Simulation summary

Task: estimate the DFT (LDA) result for polar orthorhombic Hf0.5Zr0.5O2 (space group 29) with cation-site Zn at 6.25% and compensating O vacancies on 3.12% of the O sublattice (stress-free, one quasi-random Hf15Zr15Zn2O62 cell) (remark: not checked against measurements).
Answer: unit-cell dimension a 5.171 Å, unit-cell edge b 5.000 Å and c lattice parameter 5.032 Å

Task: estimate the r2SCAN+rVV10 result for gallium-doped wurtzite Al0.75Sc0.25N (16.7% of cation sites) ((0001) film at +1% biaxial strain, one quasi-random Al28Sc12Ga8N48 cell) (remark: not checked against measurements).
Answer: unit-cell dimension a 3.260 Å and c lattice parameter 5.002 Å